According to r2SCAN+D3(BJ), C18H10F2N2 (P21/c, #14) has a heat of formation of -0.2 eV per atom. According to PBEsol+SOC, A-Gd2O3 ([11-20]–[1-100] shear strain: +3.6%) has a largest single-site spin moment (m_max) of 6.736 μ_B and a max. abs. orbital moment on a single atom of 0.016 μ_B.